First-principles data

## hexagonal titanium diboride
r2SCAN results
resistivity at 300 K of a square wire 8 nm wide in r2SCAN, with any correction for spin-orbit coupling: 30.1 μΩ cm
Drude lifetime of the electrons at 300 K in r2SCAN, with any correction for spin-orbit coupling: 51.6 fs
phonon-limited resistivity at 77 K by Ziman's formula in r2SCAN, with any correction for spin-orbit coupling: 0.18 μΩ cm
plasma energy in r2SCAN, with any correction for spin-orbit coupling: 3.76 eV
rise of the phonon-limited resistivity with temperature at 300 K: 0.551 % per K
ratio of the highest to the lowest resistivity by direction in r2SCAN, with any correction for spin-orbit coupling: 1.28

## intermetallic VMo7 (space group P4/mmm, #123)
r2SCAN results
resistivity at 300 K of a square wire 8 nm wide in r2SCAN, with any correction for spin-orbit coupling: 15.8 μΩ cm
Drude lifetime of the electrons at 300 K: 14.4 fs
phonon-limited resistivity at 77 K by Ziman's formula in r2SCAN, with any correction for spin-orbit coupling: 0.62 μΩ cm
plasma energy in r2SCAN: 7.27 eV
rise of the phonon-limited resistivity with temperature at 300 K in r2SCAN, with any correction for spin-orbit coupling: 0.389 % per K
ratio of the highest to the lowest resistivity by direction in r2SCAN, with any correction for spin-orbit coupling: 1.05

## intermetallic Sc3Rh4Cu (space group P4/mmm, #123), spin-orbit: if heavy
r2SCAN results
resistivity at 300 K of a square wire 8 nm wide in r2SCAN, with any correction for spin-orbit coupling: 20.1 μΩ cm

## copper arsenide Cu8As (space group I4/mmm, #139)
r2SCAN results
resistivity at 300 K of a square wire 8 nm wide in r2SCAN, with any correction for spin-orbit coupling: 17.7 μΩ cm
Drude lifetime of the electrons at 300 K in r2SCAN, with any correction for spin-orbit coupling: 12.9 fs
phonon-limited resistivity at 77 K by Ziman's formula: 1.67 μΩ cm
plasma energy in r2SCAN, with any correction for spin-orbit coupling: 6.27 eV
rise of the phonon-limited resistivity with temperature at 300 K in r2SCAN, with any correction for spin-orbit coupling: 0.355 % per K
ratio of the highest to the lowest resistivity by direction in r2SCAN, with any correction for spin-orbit coupling: 1.18

## cubic dititanium carbide
r2SCAN results
resistivity at 300 K of a square wire 8 nm wide in r2SCAN, with any correction for spin-orbit coupling: 47.9 μΩ cm
Drude lifetime of the electrons at 300 K in r2SCAN, with any correction for spin-orbit coupling: 24.0 fs
phonon-limited resistivity at 77 K by Ziman's formula in r2SCAN, with any correction for spin-orbit coupling: 1.90 μΩ cm
plasma energy in r2SCAN, with any correction for spin-orbit coupling: 2.73 eV
rise of the phonon-limited resistivity with temperature at 300 K in r2SCAN, with any correction for spin-orbit coupling: 0.445 % per K
ratio of the highest to the lowest resistivity by direction: 1.00

## neodymium zinc selenide Nd4ZnSe3 (space group I4/mmm, #139)
r2SCAN results
resistivity at 300 K of a square wire 8 nm wide in r2SCAN, with any correction for spin-orbit coupling: 61.0 μΩ cm
Drude lifetime of the electrons at 300 K in r2SCAN, with any correction for spin-orbit coupling: 17.0 fs
phonon-limited resistivity at 77 K by Ziman's formula in r2SCAN, with any correction for spin-orbit coupling: 8.93 μΩ cm
plasma energy in r2SCAN, with any correction for spin-orbit coupling: 2.41 eV
rise of the phonon-limited resistivity with temperature at 300 K: 0.352 % per K
ratio of the highest to the lowest resistivity by direction in r2SCAN, with any correction for spin-orbit coupling: 1.26

## Ti3ON3 (space group I-43m, #217)
r2SCAN results
resistivity at 300 K of a square wire 8 nm wide in r2SCAN, with any correction for spin-orbit coupling: 181.3 μΩ cm
Drude lifetime of the electrons at 300 K in r2SCAN, with any correction for spin-orbit coupling: 8.2 fs
phonon-limited resistivity at 77 K by Ziman's formula in r2SCAN, with any correction for spin-orbit coupling: 11.60 μΩ cm
plasma energy in r2SCAN: 2.07 eV
rise of the phonon-limited resistivity with temperature at 300 K in r2SCAN, with any correction for spin-orbit coupling: 0.451 % per K
ratio of the highest to the lowest resistivity by direction in r2SCAN, with any correction for spin-orbit coupling: 1.00

## nickel aluminum germanide Ni2AlGe3 (space group P-4m2, #115), spin-orbit: if heavy
r2SCAN results
resistivity at 300 K of a square wire 8 nm wide in r2SCAN, with any correction for spin-orbit coupling: 26.7 μΩ cm

## barium niobium oxide Ba3Nb4O12 (space group Im-3m, #229)
r2SCAN results
resistivity at 300 K of a square wire 8 nm wide in r2SCAN, with any correction for spin-orbit coupling: 35.6 μΩ cm
Drude lifetime of the electrons at 300 K in r2SCAN, with any correction for spin-orbit coupling: 19.9 fs
phonon-limited resistivity at 77 K by Ziman's formula in r2SCAN, with any correction for spin-orbit coupling: 0.90 μΩ cm
plasma energy in r2SCAN, with any correction for spin-orbit coupling: 3.60 eV
rise of the phonon-limited resistivity with temperature at 300 K: 0.494 % per K
ratio of the highest to the lowest resistivity by direction in r2SCAN, with any correction for spin-orbit coupling: 1.00

## Li4Pd3Cu2 (space group P-1)
r2SCAN results
resistivity at 300 K of a square wire 8 nm wide in r2SCAN, with any correction for spin-orbit coupling: 23.0 μΩ cm
Drude lifetime of the electrons at 300 K: 26.6 fs
phonon-limited resistivity at 77 K by Ziman's formula in r2SCAN, with any correction for spin-orbit coupling: 1.21 μΩ cm
plasma energy in r2SCAN: 4.88 eV
rise of the phonon-limited resistivity with temperature at 300 K in r2SCAN, with any correction for spin-orbit coupling: 0.376 % per K
ratio of the highest to the lowest resistivity by direction in r2SCAN, with any correction for spin-orbit coupling: 1.57

## intermetallic ScZnIn (space group P63mc, #186)
r2SCAN results
resistivity at 300 K of a square wire 8 nm wide in r2SCAN, with any correction for spin-orbit coupling: 43.3 μΩ cm
Drude lifetime of the electrons at 300 K in r2SCAN, with any correction for spin-orbit coupling: 49.1 fs
phonon-limited resistivity at 77 K by Ziman's formula in r2SCAN, with any correction for spin-orbit coupling: 2.70 μΩ cm
plasma energy in r2SCAN, with any correction for spin-orbit coupling: 2.39 eV
rise of the phonon-limited resistivity with temperature at 300 K in r2SCAN, with any correction for spin-orbit coupling: 0.362 % per K
ratio of the highest to the lowest resistivity by direction in r2SCAN, with any correction for spin-orbit coupling: 3.20

## RuB4 (space group Pmmn)
r2SCAN results
resistivity at 300 K of a square wire 8 nm wide in r2SCAN, with any correction for spin-orbit coupling: 36.2 μΩ cm
Drude lifetime of the electrons at 300 K in r2SCAN, with any correction for spin-orbit coupling: 30.6 fs
phonon-limited resistivity at 77 K by Ziman's formula in r2SCAN, with any correction for spin-orbit coupling: 0.74 μΩ cm
plasma energy in r2SCAN, with any correction for spin-orbit coupling: 2.57 eV
rise of the phonon-limited resistivity with temperature at 300 K in r2SCAN, with any correction for spin-orbit coupling: 0.554 % per K
ratio of the highest to the lowest resistivity by direction in r2SCAN, with any correction for spin-orbit coupling: 3.93

## AuCu3-type LaPd3, spin-orbit: if heavy
r2SCAN results
resistivity at 300 K of a square wire 8 nm wide in r2SCAN, with any correction for spin-orbit coupling: 18.0 μΩ cm

## zirconium zinc nitride Zr3Zn3N (space group Fd-3m, #227)
r2SCAN results
resistivity at 300 K of a square wire 8 nm wide in r2SCAN, with any correction for spin-orbit coupling: 171.5 μΩ cm
Drude lifetime of the electrons at 300 K in r2SCAN, with any correction for spin-orbit coupling: 10.1 fs
phonon-limited resistivity at 77 K by Ziman's formula in r2SCAN, with any correction for spin-orbit coupling: 17.62 μΩ cm
plasma energy in r2SCAN, with any correction for spin-orbit coupling: 1.95 eV
rise of the phonon-limited resistivity with temperature at 300 K: 0.379 % per K
ratio of the highest to the lowest resistivity by direction in r2SCAN, with any correction for spin-orbit coupling: 1.00

## terbium rhodium germanide Tb2Rh2Ge (space group C2/c, #15)
r2SCAN results
resistivity at 300 K of a square wire 8 nm wide in r2SCAN, with any correction for spin-orbit coupling: 83.2 μΩ cm
Drude lifetime of the electrons at 300 K in r2SCAN, with any correction for spin-orbit coupling: 5.4 fs
phonon-limited resistivity at 77 K by Ziman's formula in r2SCAN, with any correction for spin-orbit coupling: 20.05 μΩ cm
plasma energy in r2SCAN, with any correction for spin-orbit coupling: 3.02 eV
rise of the phonon-limited resistivity with temperature at 300 K in r2SCAN, with any correction for spin-orbit coupling: 0.346 % per K
ratio of the highest to the lowest resistivity by direction: 2.63

## MnP-type palladium monogermanide
r2SCAN results
resistivity at 300 K of a square wire 8 nm wide in r2SCAN, with any correction for spin-orbit coupling: 24.3 μΩ cm
Drude lifetime of the electrons at 300 K in r2SCAN, with any correction for spin-orbit coupling: 12.2 fs
phonon-limited resistivity at 77 K by Ziman's formula in r2SCAN, with any correction for spin-orbit coupling: 2.78 μΩ cm
plasma energy in r2SCAN, with any correction for spin-orbit coupling: 5.16 eV
rise of the phonon-limited resistivity with temperature at 300 K in r2SCAN, with any correction for spin-orbit coupling: 0.351 % per K
ratio of the highest to the lowest resistivity by direction: 1.27